Calculated properties

α-quartz silica, C_Si-Cu_i, charge +2, spin 1/2, about C1 symmetry, nucleus: Si with 4 O at 1.59 to 1.68 Å and 1 Cu at 2.61 Å, 2.61 Å from the atom with the most spin
functional: HSE
net spin on the atom (in its Voronoi cell): 0.000 electrons
net s spin on the atom (in its PAW sphere): -0.001 electrons
net p spin on the atom (in its PAW sphere): -0.001 electrons

diamond cubic silicon, C_i-O_i, charge +1, spin 1/2, about Cs symmetry, nucleus: Si with 1 C at 1.81 Å and 3 Si at 2.34 to 2.39 Å, 1.81 Å from the atom with the most spin
functional: HSE
remark: sensitive to the k-mesh
net spin on the atom (in its Voronoi cell): 0.017 electrons
net s spin on the atom (in its PAW sphere): -0.003 electrons
net p spin on the atom (in its PAW sphere): -0.007 electrons
net d spin on the atom (in its PAW sphere): 0.011 electrons